Calculated properties

r2SCAN on HSE06 geometries gives the (B$_\text{C}$–O$_\text{C}$) defect complex in 4H-carborundum (4H polytype, charge 0, spin 1/2, on the hexagonal site of C and the quasi-cubic site of C, about Cs symmetry, nucleus: B with 4 Si at 1.89 to 1.96 Å, part of the defect, 3.16 Å from the atom with the most spin) a boron-11 quadrupole coupling constant (QCC) of 0.47 MHz and a spin-up minus spin-down electron count in the atom's Voronoi cell of 0.004 electrons.